Computed values

1. rubidium palladium sulfide RbPd2S3 (space group R-3m, No. 166): hybrid DFT (HSE06) computed smallest direct gap 1.85 eV, computed fundamental gap including spin–orbit effects 1.81 eV
2. V-Ni-Ir compound VNiIr6 (space group Fmmm, No. 69): DFT (r2SCAN) imaginary part of the interband dielectric function at 3 eV 20, imaginary part of the interband dielectric function at 5 eV 7.8
3. strontium ruthenium rhodium phosphide SrRuRhP2 (space group I-4m2, No. 119): DFT (r2SCAN) shear elastic modulus 47.6 GPa, E 123 GPa, Poisson ratio (ν) 0.29, ρ_calc 6.33 g/cc, bulk modulus B 90.1 GPa, universal anisotropic index 3.4
4. BaIrSb (space group P213): r2SCAN+rVV10 D(EF) 0.23 per eV per atom